According to HSE06 ΔSCF, a Si atom (bonded to 4 C at 1.73 to 1.95 Å; 2.8 Å from the defect's centre; 3.7 Å into the 4H-SiC from the interface at the Si face (0001) of 4H-SiC) at a Si vacancy (charge +2; 5.8 Å into the 4H-SiC from the interface at the Si face (0001) of 4H-SiC) in a stack of SiO2 on the polar faces of 4H-SiC (remark: atoms' shifts narrowly missed their lab check; one small model of the interface; atoms move off their sites; the frozen core made Si's shifts 12% too large in test molecules) has a ΔEB(Si 2p) relative to the mean EB inside the 4H-SiC without the defect of 0.38 eV. According to r2SCAN ΔSCF on HSE06 geometries, a Si atom (bonded to 4 Si at 2.34 to 2.58 Å; 2.1 Å from the defect's centre; 6.3 Å into the Si from the interface) at a Si vacancy (charge -1; spin moment 1 μB; 7.7 Å into the Si from the interface) in a stack of Si(001)–SiO2 interface subjected to a biaxial compression of 1.5% (remark: atoms' shifts narrowly missed their lab check; one small model of the interface; the mean of any spin-split line; the frozen core made Si's shifts 12% too large in test molecules; not converged with the cell's size) has a Si 2p core-level shift (CLS) referenced to the same atom in the defect-free cell of -0.70 eV.